{"formula": "half-Heusler ZrPdPb", "sg": "F-43m", "case": "at 600 K", "xc": "r2SCAN meta-GGA", "frequency ω at which the normalized cumulative κL reaches 50% [cm⁻¹]": 43, "frequency ω at which the normalized cumulative κL reaches 90% [cm⁻¹]": 88}
{"formula": "NbO(AsO4)", "sg": "P4/n", "case": "at 300 K", "xc": "r2SCAN meta-GGA", "frequency ω at which the normalized cumulative κL reaches 50% [cm⁻¹]": 72, "frequency ω at which the normalized cumulative κL reaches 90% [cm⁻¹]": 226}
{"formula": "iron monoaluminide", "sg": "No. 123", "case": "temp. 300 K", "xc": "r2SCAN meta-GGA", "frequency ω at which the normalized cumulative κL reaches 50% [cm⁻¹]": 121, "frequency ω at which the normalized cumulative κL reaches 90% [cm⁻¹]": 305}
{"formula": "Ca5MnSe6", "sg": "No. 12", "case": "temp. 300 K", "xc": "r2SCAN+rVV10", "frequency ω at which the normalized cumulative κL reaches 50% [cm⁻¹]": 54, "frequency ω at which the normalized cumulative κL reaches 90% [cm⁻¹]": 142}
{"formula": "Ni5(SeO3)4Br2", "sg": "P-1", "case": "at 600 K", "xc": "r2SCAN+U", "frequency ω at which the normalized cumulative κL reaches 50% [cm⁻¹]": 42, "frequency ω at which the normalized cumulative κL reaches 90% [cm⁻¹]": 190}
{"formula": "theta-aluminum oxide", "case": "temp. 300 K", "xc": "r2SCAN meta-GGA", "frequency ω at which the normalized cumulative κL reaches 50% [cm⁻¹]": 145, "frequency ω at which the normalized cumulative κL reaches 90% [cm⁻¹]": 367}
{"formula": "BiAlRhO6", "sg": "No. 163", "case": "temp. 600 K", "xc": "r2SCAN meta-GGA", "frequency ω at which the normalized cumulative κL reaches 50% [cm⁻¹]": 69, "frequency ω at which the normalized cumulative κL reaches 90% [cm⁻¹]": 189}
{"formula": "nickel fluorosilicate", "sg": "No. 148", "case": "temp. 300 K", "xc": "r2SCAN+U", "frequency ω at which the normalized cumulative κL reaches 50% [cm⁻¹]": 73, "frequency ω at which the normalized cumulative κL reaches 90% [cm⁻¹]": 151}
{"formula": "Mn2Ge", "sg": "No. 194", "case": "temp. 300 K", "xc": "r2SCAN meta-GGA", "frequency ω at which the normalized cumulative κL reaches 50% [cm⁻¹]": 100, "frequency ω at which the normalized cumulative κL reaches 90% [cm⁻¹]": 194}
{"formula": "Bi2OSe2", "sg": "No. 36", "case": "temp. 300 K", "xc": "r2SCAN+rVV10", "frequency ω at which the normalized cumulative κL reaches 50% [cm⁻¹]": 26, "frequency ω at which the normalized cumulative κL reaches 90% [cm⁻¹]": 119}
{"formula": "AsSeI", "sg": "No. 14", "case": "temp. 300 K", "xc": "r2SCAN+rVV10", "frequency ω at which the normalized cumulative κL reaches 50% [cm⁻¹]": 31, "frequency ω at which the normalized cumulative κL reaches 90% [cm⁻¹]": 71}
{"formula": "Ga2Se5", "sg": "No. 87", "case": "temp. 300 K", "xc": "r2SCAN+rVV10", "frequency ω at which the normalized cumulative κL reaches 50% [cm⁻¹]": 41, "frequency ω at which the normalized cumulative κL reaches 90% [cm⁻¹]": 104}
{"formula": "magnesium indium telluride", "sg": "No. 166", "case": "temp. 300 K", "xc": "r2SCAN+rVV10", "frequency ω at which the normalized cumulative κL reaches 50% [cm⁻¹]": 34, "frequency ω at which the normalized cumulative κL reaches 90% [cm⁻¹]": 60}
{"formula": "TlDyTe2", "sg": "No. 166", "case": "temp. 300 K", "xc": "r2SCAN+rVV10", "frequency ω at which the normalized cumulative κL reaches 50% [cm⁻¹]": 29, "frequency ω at which the normalized cumulative κL reaches 90% [cm⁻¹]": 102}
{"formula": "SrMgBiF", "sg": "No. 129", "case": "temp. 600 K", "xc": "r2SCAN+rVV10", "frequency ω at which the normalized cumulative κL reaches 50% [cm⁻¹]": 45, "frequency ω at which the normalized cumulative κL reaches 90% [cm⁻¹]": 205}
{"formula": "Cs2Li2SiO4", "sg": "No. 2", "case": "temp. 300 K", "xc": "r2SCAN meta-GGA", "frequency ω at which the normalized cumulative κL reaches 50% [cm⁻¹]": 36, "frequency ω at which the normalized cumulative κL reaches 90% [cm⁻¹]": 203}